Simulation summary

We ran r2SCAN on TaV4Mo5 (P4/mmm) and found that its λ_dip (reflectance) is 430 nm and its reflectance at the local minimum of the reflection spectrum is 55 %.